First-principles data

Y2GaGe (space group Amm2)
functional: r²SCAN
yttrium 4d density of states at the Fermi energy per eV per yttrium atom: 0.51
gallium 4s density of states at the Fermi energy per eV per gallium atom: 0.009
gallium 4p density of states at the Fermi energy per eV per gallium atom: 0.19
germanium 4s density of states at the Fermi energy per eV per germanium atom: 0.004
germanium 4p density of states at the Fermi energy per eV per germanium atom: 0.10

LaInBi₂ (space group P4/mmm, No. 123)
functional: r2SCAN+rVV10
lanthanum 5d density of states at the Fermi energy per eV per lanthanum atom: 0.45
lanthanum 4f density of states at the Fermi energy per eV per lanthanum atom: 0.20
indium 5s density of states at the Fermi energy per eV per indium atom: 0.13
indium 5p density of states at the Fermi energy per eV per indium atom: 0.30
bismuth 6s density of states at the Fermi energy per eV per bismuth atom: 0.028
bismuth 6p density of states at the Fermi energy per eV per bismuth atom: 0.46